Calculated properties

Calculations on the (001) surface of lithium hexafluorotitanate [No. 136] (film 13.4 angstroms in thickness) with DFT-PBEsol yield a surface energy of 0.25 J/m2.
Calculations on the (11-20) surface of Zn4CdSe5 [No. 160] (film 8.2 angstroms in thickness) with Stillinger-Weber (force field) yield a surface energy of 0.89 J/m2.
With PET-OMat-S (machine-learned potential), we obtain for the (100) surface of BeLiAs [No. 129] (film 9.4 angstroms in thickness) a surface energy of 0.61 J/m2.
Calculations on the (110) surface of zinc-blende CdTe [F-43m] (11.4 Å film) with DFT-PBE (remark: doubtful: it includes the strain energy of another functional's geometry) yield a surface energy of 0.20 J/m2.
With DFT-r2SCAN, we obtain for the (110) surface of NaKSe [No. 216] (film 5.2 angstroms in thickness) a surface energy of 0.22 J/m2.
With DFT-PBE, we obtain for the (100) surface of AuCoTi2Ge2 [No. 31] (film 7.6 angstroms in thickness) (remark: doubtful: it includes the strain energy of another functional's geometry) a surface energy of 1.35 J/m2.
With DFT-r2SCAN, we obtain for the (100) surface of Pt3Ta [No. 59] (film 4.6 angstroms in thickness) a surface energy of 1.94 J/m2.
Calculations on the (100) surface of ZnNaP [No. 129] (film 6.0 angstroms in thickness) with DFT-PBEsol yield a surface energy of 0.66 J/m2.
With MACE-MPA-0 (machine-learned potential), we obtain for the (100) surface of ZrHfSr2O6 [No. 87] (film 5.7 angstroms in thickness) a surface energy of 0.95 J/m2.
With RPBE, we obtain for the (110) surface of MoWTa [No. 42] (film 6.6 angstroms in thickness) (remark: doubtful: it includes the strain energy of another functional's geometry) a surface energy of 3.28 J/m2.
Calculations on the (110) surface of GeSiO4 [No. 109] (film 4.3 angstroms in thickness) with DFT (LDA) (remark: doubtful: it includes the strain energy of another functional's geometry) yield a surface energy of 1.41 J/m2.
Calculations on the (110) surface of PdNiSi2 [Pmc21] (8.8 Å film) with MACE-MPA-0 (machine-learned potential) yield a surface energy of 1.31 J/m2.
With DFT-PBE, we obtain for the (001) surface of HfZr3O8 [Immm] (3.5 Å film) a surface energy of 1.81 J/m2.
With RPBE, we obtain for the (110) surface of CoMnTi2 [No. 123] (film 8.4 angstroms in thickness) (remark: doubtful: it includes the strain energy of another functional's geometry) a surface energy of 2.32 J/m2.
Calculations on the (11-20) surface of Ga3PAs2 [No. 156] (film 3.9 angstroms in thickness) with PET-OMat-S (machine-learned potential) yield a surface energy of 0.47 J/m2.
Experiment gives ZrO2 (monoclinic, P21/c) a mean surface energy of 2.9 J/m² (surface enthalpy, hydrated surface, averaged over facets, calorimetry on nanoparticles). Calculations on the (010) surface of monoclinic zirconium dioxide (film 10.5 angstroms in thickness) with DFT-PBE yield a surface energy of 2.20 J/m2.